GeSn (P6<sub>3</sub>mc) / GFN1-xTB (tight binding) / G<sub>VRH</sub>: 23.13 GPa / modulus of elasticity (Hill average): 62.02 GPa / ΔE (vs. P-3m1 phase): -68.90 meV per atom / ν<sub>H</sub>: 0.341 / empirically predicted hardness H<sub>V</sub>: 3.493 GPa / polycrystalline longitudinal sound velocity: 4.126 km s⁻¹
Ga<sub>3</sub>InN<sub>4</sub> (I4/mmm) / PET-OMAD-S (machine-learned potential) / G<sub>VRH</sub>: 120.8 GPa / modulus of elasticity (Hill average): 303.6 GPa / C<sub>11</sub>: 301.2 GPa / C<sub>12</sub>: 152.3 GPa / C<sub>13</sub>: 157.3 GPa / C<sub>33</sub>: 335.8 GPa
Co<sub>2</sub>GaMn (Fm-3m), on the lattice of MnCo2Sb / PET-OMat-S (machine-learned potential) / G<sub>VRH</sub>: 49.75 GPa / modulus of elasticity (Hill average): 121.2 GPa / C<sub>11</sub>: 110.7 GPa / C<sub>12</sub>: 52.20 GPa / C<sub>44</sub>: 71.02 GPa / ν<sub>H</sub>: 0.218
Pb<sub>4</sub>Se<sub>5</sub>Zn (I4/mmm) / PET-OMat-S (machine-learned potential) / G<sub>VRH</sub>: 14.95 GPa / modulus of elasticity (Hill average): 37.70 GPa / C<sub>11</sub>: 61.17 GPa / C<sub>12</sub>: 32.28 GPa / C<sub>13</sub>: 0.40 GPa / C<sub>33</sub>: 54.69 GPa
Co<sub>3</sub>Fe<sub>2</sub>Pt<sub>3</sub> (Fmmm) / MACE-MPA-0 (machine-learned potential) / G<sub>VRH</sub>: 99.24 GPa / modulus of elasticity (Hill average): 258.2 GPa
half-Heusler PtSbSc (F-43m) / r2SCAN meta-GGA / G<sub>VRH</sub>: 59.37 GPa / modulus of elasticity (Hill average): 153.2 GPa / C<sub>11</sub>: 187.5 GPa / C<sub>12</sub>: 89.25 GPa / C<sub>44</sub>: 67.39 GPa
GeN<sub>8</sub>Si<sub>4</sub>Ti (Pm) / PET-MAD-S 1.6 (machine-learned potential) / G<sub>VRH</sub>: 85.13 GPa / modulus of elasticity (Hill average): 224.6 GPa / ν<sub>H</sub>: 0.319 / polycrystalline longitudinal sound velocity: 9.391 km s⁻¹ / speed of sound (shear waves, polycrystal): 4.841 km s⁻¹ / elastic Debye temperature θ<sub>D</sub>: 720.0 K
N<sub>2</sub>WZr (Pmm2) / PET-OMat-S (machine-learned potential) / G<sub>VRH</sub>: 177.8 GPa / modulus of elasticity (Hill average): 445.3 GPa / ν<sub>H</sub>: 0.252 / polycrystalline longitudinal sound velocity: 6.912 km s⁻¹ / speed of sound (shear waves, polycrystal): 3.980 km s⁻¹ / elastic Debye temperature θ<sub>D</sub>: 588.0 K